Simulation summary

compound & symmetry & theory & result \\
\hline
Ti3KS6 & No. 148 & DFT-r2SCAN & shortest Ti–S bond length 2.43 Å; shortest K–S bond length 3.23 Å \\
C13H12ClNO & No. 2 & r2SCAN+rVV10 & shortest H–O bond length 1.01 Å; shortest H–N bond length 1.02 Å; shortest C–H bond length 1.08 Å; shortest C–O bond length 1.36 Å; C–C nearest-neighbor distance 1.38 Å; shortest C–Cl bond length 1.74 Å \\
Sc4Rh2PdGa & R-3m & DFT-r2SCAN & shortest Sc–Pd bond length 2.81 Å; shortest Sc–Rh bond length 2.81 Å; shortest Sc–Ga bond length 2.84 Å \\
Sr2O3H2 & No. 164 & r2SCAN+rVV10 & shortest O–H bond length 0.96 Å; shortest Sr–O bond length 2.49 Å \\
WNbB3 & No. 63 & DFT-r2SCAN & B–B nearest-neighbor distance 1.79 Å; shortest W–B bond length 2.29 Å; shortest Nb–B bond length 2.42 Å \\
ZnCo8Zr3 & No. 160 & DFT-r2SCAN & Co–Co nearest-neighbor distance 2.41 Å; shortest Zr–Co bond length 2.74 Å; shortest Co–Zn bond length 2.76 Å \\
Ir4ZrHf2Mg & No. 166 & DFT-r2SCAN & shortest Zr–Ir bond length 2.74 Å; shortest Hf–Ir bond length 2.76 Å; shortest Mg–Ir bond length 2.83 Å \\
BiCo2Sc5 & No. 140 & DFT-r2SCAN & shortest Sc–Co bond length 2.65 Å; shortest Sc–Bi bond length 3.10 Å \\
Ba2ZrH8 & Pnma & DFT-r2SCAN & shortest Zr–H bond length 1.99 Å; shortest Ba–H bond length 2.65 Å \\
AuMg5 & No. 189 & DFT-r2SCAN & Mg–Mg nearest-neighbor distance 2.91 Å; shortest Mg–Au bond length 2.96 Å \\
Rh5Fe & No. 65 & DFT-r2SCAN & shortest Fe–Rh bond length 2.66 Å; Rh–Rh nearest-neighbor distance 2.66 Å \\
LaAc(AsO4)2 & I-4m2 & DFT-r2SCAN & shortest As–O bond length 1.69 Å; shortest La–O bond length 2.49 Å; shortest Ac–O bond length 2.52 Å \\
C12H13ClO4 & No. 2 & r2SCAN+rVV10 & shortest C–H bond length 1.08 Å; shortest C–O bond length 1.23 Å; C–C nearest-neighbor distance 1.33 Å; shortest C–Cl bond length 1.76 Å \\
PuPtPb2O6 & No. 12 & DFT-r2SCAN & shortest Pu–O bond length 1.87 Å; shortest Pt–O bond length 2.01 Å; shortest Pb–O bond length 2.53 Å \\
HgNpCl3 & P-1 & r2SCAN+rVV10 & shortest Np–Cl bond length 2.72 Å; shortest Hg–Np bond length 3.34 Å \\
C20H28MnNa2O26 & C2/m & r2SCAN+U+rVV10 & shortest H–O bond length 0.97 Å; shortest H–C bond length 1.08 Å; shortest C–O bond length 1.22 Å; C–C nearest-neighbor distance 1.39 Å; shortest Mn–O bond length 2.12 Å; shortest Na–O bond length 2.29 Å \\
NpFeCd2O6 & No. 2 & r2SCAN+U & shortest Fe–O bond length 2.04 Å; shortest Np–O bond length 2.06 Å; shortest Cd–O bond length 2.19 Å \\
AgCd2(BO3)2 & P-1 & DFT-r2SCAN & shortest B–O bond length 1.36 Å; shortest Ag–O bond length 2.14 Å; shortest Cd–O bond length 2.20 Å \\
Sc2PTe & No. 166 & DFT-r2SCAN & shortest Sc–P bond length 2.64 Å; shortest Sc–Te bond length 2.98 Å \\
V3PtN & Pmmm & DFT-r2SCAN & shortest V–N bond length 1.97 Å; shortest V–Pt bond length 2.75 Å \\
natrochalcite-type Cu2RbH3Se2O10 & - & DFT-r2SCAN & shortest H–O bond length 0.97 Å; shortest Se–O bond length 1.62 Å; shortest Cu–O bond length 1.93 Å; shortest Rb–O bond length 2.83 Å \\
Ta7Nb2 & P-3m1 & DFT-r2SCAN & shortest Ta–Nb bond length 2.84 Å; Ta–Ta nearest-neighbor distance 2.84 Å \\
Al3Ti2Hf4C3 & No. 15 & DFT-r2SCAN & shortest Ti–C bond length 2.14 Å; shortest Hf–C bond length 2.24 Å; Al–Al nearest-neighbor distance 2.90 Å \\
VCrO3 & No. 148 & r2SCAN+U & shortest V–O bond length 1.97 Å; shortest Cr–O bond length 1.98 Å \\
UNa2O3 & No. 12 & r2SCAN+U & shortest U–O bond length 2.26 Å; shortest Na–O bond length 2.41 Å \\
DyNiSO7H3 & No. 62 & r2SCAN+U & shortest H–O bond length 0.97 Å; shortest S–O bond length 1.47 Å; shortest Ni–O bond length 2.02 Å; shortest Dy–O bond length 2.27 Å \\
BaAgAuZn2 & Imm2 & DFT-r2SCAN & shortest Ag–Zn bond length 2.60 Å; shortest Au–Zn bond length 2.63 Å; Zn–Zn nearest-neighbor distance 2.68 Å; shortest Ba–Au bond length 3.44 Å \\
Ga2CdI2Br2 & No. 12 & r2SCAN+rVV10 & shortest Cd–Br bond length 2.81 Å; shortest Ga–Br bond length 2.88 Å; shortest Cd–I bond length 2.97 Å \\
BaAgSe2 & P4/nmm & r2SCAN+rVV10 & shortest Ag–Se bond length 2.77 Å; Se–Se nearest-neighbor distance 3.08 Å; shortest Ba–Se bond length 3.25 Å \\
Cu3K2CsAs2 & No. 166 & r2SCAN+rVV10 & shortest Cu–As bond length 2.33 Å; shortest K–As bond length 3.35 Å; shortest Cs–K bond length 3.72 Å \\
BiTeSe4 & No. 10 & r2SCAN+rVV10 & shortest Te–Se bond length 2.80 Å; shortest Bi–Se bond length 2.88 Å \\
Rh9La2Ba & No. 166 & DFT-r2SCAN & Rh–Rh nearest-neighbor distance 2.64 Å; shortest La–Rh bond length 3.06 Å; shortest Ba–Rh bond length 3.11 Å \\